LAK on r2SCAN geometries gives an O atom (bonded to 2 In, 1 Ga and 1 Zn; 2.55 Å from the defect) at interstitial H (charge +1; as a hydroxyl; nearest metals Zn at 2.2 Å, In at 2.6 Å, Ga at 2.7 Å, In at 2.8 Å and Ga at 2.9 Å) in amorphous-phase InGaZnO4 (remark: such values missed their lab check; a learned potential made the glass) a C_Q(¹⁷O) of -3.19 MHz.